compound, symmetry, functional, remark, result
GaTe3Y, "Cmc21, No. 36", rVV10, doubtful: the gap is so narrow that the bands may be inverted, hole mass (harmonic mean over directions) 0.317 m_e
BGa5P6, "Pmm2, No. 25", GGA-PBEsol, -, hole mass (harmonic mean over directions) 0.227 m_e; shear modulus (Hill average) 60.09 GPa; Young's modulus (Hill average) 148.3 GPa; Poisson's ratio (Hill average) 0.234; Vickers hardness (empirical estimate) 9.074 GPa
ordered Cs1.5Rb0.5S, "P-4m2, No. 115", r²SCAN, -, hole mass (harmonic mean over directions) 2.246 m_e
S3SeSnZn2, "Cm, No. 8", r²SCAN, -, hole mass (harmonic mean over directions) 0.448 m_e; highest zone-centre vibration of the computed cell 343.2 cm⁻¹; energy of mixing from Zn2SnSe4 and Zn2SnS4 in the I-42m structure 3.022 meV/atom
CdCsF4Tl, "I4mm, No. 107", r²SCAN+D3(BJ), -, hole mass (harmonic mean over directions) 1.954 m_e
BaNb2O6, "C2/m, No. 12", mTASK, doubtful, hole mass (harmonic mean over directions) 1.347 m_e
Mg2PbGePAs3, P1, r²SCAN, -, hole mass (harmonic mean over directions) 0.236 m_e
MgGa2SeSTe2, P1, LDA, -, hole mass (harmonic mean over directions) 0.256 m_e; energy of mixing from MgGa2S2Te2 and MgGa2Se2Te2 in the C2 structure 0.665 meV/atom